Computed values

Ni<sub>5</sub>O<sub>6</sub> (space group C2/m, monoclinic), (10-1) surface, Ni<sub>5</sub>O<sub>6</sub>-terminated, with Ni<sub>5</sub>O<sub>6</sub> beneath; r2SCAN meta-GGA; specific surface energy 0.93 J m⁻²
LiTaO<sub>2</sub> (space group P6<sub>3</sub>/mmc, hexagonal), (10-12) surface, O-terminated, with Ta beneath; r2SCAN meta-GGA; calculated forbidden gap width at the crystal surface 0.00 eV
FeTe2 (space group Pa-3), (100) surface, ending in Te over Fe; r2SCAN meta-GGA; work function Φ 4.58 eV
antiperovskite Sc<sub>3</sub>AlC, (110) surface, terminated by a half layer of Sc, with ScAlC beneath; r2SCAN meta-GGA; specific surface energy 1.86 J m⁻²
orthorhombic SrBi<sub>2</sub>Nb<sub>2</sub>O<sub>9</sub>, (100) surface, terminated by a half layer of O, with Bi beneath, from the bulk band edges; HSE06 hybrid DFT; ionization potential (IP) 8.48 eV
HfSiO4 (space group I41/amd), Pd migration by the interstitial mechanism, zircon-type, charge 0; HSE06 hybrid DFT; migration barrier height along [0 0 1] 0.05 eV
Hg<sub>2</sub>Ge<sub>2</sub>AsP<sub>3</sub> (space group C2, monoclinic), germanium vacancy, in the growth that favours it most; r2SCAN with HSE06 band edges; formation energy (charge +2, Fermi level at VBM) 1.22 eV; formation energy (charge 0, Fermi level at VBM) 1.10 eV; formation energy (charge -1, Fermi level at VBM) 2.18 eV; formation energy (charge -2, Fermi level at VBM) 2.89 eV
C7H11MnN2O4P (space group P21); r2SCAN+rVV10; volume 9.2 Å³/atom
Ti<sub>0.5</sub>Mn<sub>0.5</sub>B<sub>2</sub> (space group P6/mmm, hexagonal), substitutionally disordered alloy; r2SCAN meta-GGA; formation energy -0.67 eV per atom
YAl<sub>7</sub>N<sub>8</sub> (space group Cm, monoclinic), magnesium on the yttrium site; r2SCAN with HSE06 band edges (remark: further charges may be stable; Its formation energy is below zero at every Fermi level, so either the crystal takes up this defect in bulk, or a competing phase that would limit it isn't listed); (0/-1) defect level above the top of the valence band 0.89 eV; (0/-1) defect level below the bottom of the conduction band 3.64 eV
La3Mo4O16F (space group P-1), La vacancy, site 2i at 0.11 0.16 0.24; r2SCAN with HSE06 band edges; (+2/+1) defect level above the top of the valence band 1.16 eV; (+2/+1) defect level below the bottom of the conduction band 3.93 eV; (+1/-3) defect level above the top of the valence band 2.02 eV; (+1/-3) defect level below the bottom of the conduction band 3.07 eV
GaAl3P4 (space group P-43m), Si on Al's site; DD-RSH-CAM; (+1/0) defect level above the top of the valence band 2.31 eV; (+1/0) defect level below the bottom of the conduction band 0.16 eV
SrCuSbOSe<sub>2</sub> (space group P2<sub>1</sub>/m, monoclinic), fluorine on the selenium site, site 2e at 0.58 0.25 0.71; r2SCAN with HSE06 band edges; zero-phonon line energy E<sub>ZPL</sub> for capture of a hole by the defect with charge -1 0.94 eV; reorganization energy for hole capture by the q = -1 defect 0.47 eV; average vibrational quantum for hole capture by a center of charge -1 15 meV; lower bound on the Huang–Rhys factor S for hole capture in charge state -1 32.4; crossing-point barrier for nonradiative multiphonon hole capture by the center in charge state -1 0.11 eV; photoluminescence peak energy for radiative recombination of a valence-band hole with the defect in charge state -1 0.46 eV
bulk 2H-WS<sub>2</sub> (space group P6<sub>3</sub>/mmc, hexagonal), Sb<sub>i</sub> diffusion, charge state 0, unpaired electrons: 1; HSE06 hybrid DFT (remark: r2SCAN's barrier changed by -0.34 eV from the smaller supercell to the larger, so it may not be converged in the cell's size); migration barrier in the (0 0 1) plane 0.71 eV
Rb<sub>2</sub>ZnI<sub>4</sub> (space group P2<sub>1</sub>/m, monoclinic), (010) surface, I-terminated, with Rb<sub>2</sub>ZnI<sub>2</sub> beneath; r2SCAN+rVV10; isotropic part of the surface stress tensor (positive for tension) -0.1 N/m
EuIn<sub>2</sub>P<sub>2</sub> (space group P6<sub>3</sub>/mmc, hexagonal), In<sub>i</sub> diffusion, path: the easiest that leads in all three directions; r2SCAN+rVV10 on a learned potential's paths; 3D migration barrier 3.10 eV
Ba<sub>2</sub>Bi (space group I4/mmm, tetragonal), (101) surface, Ba-terminated, with Ba and Bi beneath; r2SCAN+rVV10; work function Φ 2.20 eV
In<sub>2</sub>Te<sub>2</sub>Se (space group Cc, monoclinic), hydrogen interstitial, in the growth that favours it most; r2SCAN+rVV10 with HSE06 band edges; formation energy (charge +1, Fermi level at VBM) 0.19 eV; formation energy (charge 0, Fermi level at VBM) 1.84 eV; formation energy (charge -1, Fermi level at VBM) 2.84 eV; formation energy (charge -2, Fermi level at VBM) 5.06 eV
Zn2SnSiN4 (space group Pmn21), Ni on Sn's site; HSE06 hybrid DFT; (0/-1) defect level above the top of the valence band 0.60 eV; (0/-1) defect level below the bottom of the conduction band 1.95 eV; (-1/-2) defect level above the top of the valence band 1.86 eV; (-1/-2) defect level below the bottom of the conduction band 0.70 eV
Ba3Te4O11 (space group P-1), (010) surface, ending in Ba over O; r2SCAN meta-GGA; specific surface energy 0.40 J m⁻²
Tl2Hg3S4 (space group C2/c), (100) surface, ending in TlS over S; r2SCAN+rVV10; calculated forbidden gap width at the crystal surface 1.77 eV
Pb2UTeO8 (space group P21/c), (010) surface, ending in O over Pb; r2SCAN meta-GGA; isotropic part of the surface stress tensor (positive for tension) -0.3 N/m
corderoite (Hg<sub>3</sub>S<sub>2</sub>Cl<sub>2</sub>), (100) surface, terminated by 2 Cl, with 2 Hg beneath, from the bulk band edges; r2SCAN+rVV10; EA 4.95 eV
Cd<sub>2</sub>Sn<sub>2</sub>SbAs<sub>3</sub> (space group C2, monoclinic), (100) surface, terminated by a half layer of As, with CdSn beneath; r2SCAN+rVV10; specific surface energy 0.72 J m⁻²
monoclinic HfO<sub>2</sub> (space group P2<sub>1</sub>/c, monoclinic), defect pair of tin on the hafnium site and tantalum on the hafnium site; HSE06 hybrid DFT; binding energy E<sub>b</sub> ((Sn<sub>Hf</sub>–Ta<sub>Hf</sub>)<sup>•</sup> from Sn<sub>Hf</sub><sup>×</sup> + Ta<sub>Hf</sub><sup>•</sup>, positive = bound) 0.10 eV; binding energy E<sub>b</sub> ((Sn<sub>Hf</sub>–Ta<sub>Hf</sub>)′ from Sn<sub>Hf</sub>′′ + Ta<sub>Hf</sub><sup>•</sup>, positive = bound) 0.61 eV
MnGaGe (space group P4/nmm), (111) surface, ending in GaGe over 2 Mn; r2SCAN meta-GGA; outward relaxation of surface Ga atoms relative to the slab center -0.19 Å; outward relaxation of surface Ge atoms relative to the slab center -0.09 Å
CaCN2 (space group R-3m), interstitial H; HSE06 hybrid DFT; (+1/-1) defect level above the top of the valence band 2.76 eV; (+1/-1) defect level below the bottom of the conduction band 2.06 eV
ruarsite (RuAsS), (001) surface, As-terminated, with S beneath; r2SCAN meta-GGA; outward relaxation of surface As atoms relative to the slab center -0.24 Å
Fe<sub>3</sub>NiN (space group Pm-3m, cubic), (110) surface, FeNiN-terminated, with 2 Fe beneath and, on the other side, terminated by 2 Fe, with FeNiN beneath; r2SCAN meta-GGA; surface energy averaged over both terminations 2.04 J m⁻²; average of the principal surface stresses (mean of both faces, tension positive) 0.5 N/m
Cu<sub>2</sub>CdGeTe<sub>2</sub>Se<sub>2</sub> (space group Fmm2, orthorhombic), praseodymium on the cadmium site, in the growth that favours it most; r2SCAN+rVV10 with HSE06 band edges; formation energy with the Fermi level at midgap 1.58 eV
21R-SiC, carbon vacancy, site 3a at 0 0 0.13; r2SCAN with HSE06 band edges; (+2/+1) defect level above the top of the valence band 1.72 eV; (+2/+1) defect level below the bottom of the conduction band 1.01 eV; (+1/0) defect level above the top of the valence band 2.08 eV; (+1/0) defect level below the bottom of the conduction band 0.66 eV
Sr<sub>2</sub>Cu<sub>2</sub>ZnO<sub>2</sub>S<sub>2</sub> (space group I4/mmm, tetragonal), (001) surface, terminated by a half layer of S, with 2 Cu beneath, from the bulk band edges; HSE06 hybrid DFT; ionization potential (IP) 7.00 eV